DFT results

Formula & Symmetry & Case & Method & Lowest optical phonon frequency at Γ (imaginary shown as negative) [cm^-1] \\
\hline
In2Ga2N3Sb & R3m & at 4 gigapascals & GGA-PBEsol & 28.31 \\
Mn2CoGa & F-43m & (001) in-plane biaxial strain of +3.6% & SevenNet-l3i5 (machine-learned potential) & 21.93 \\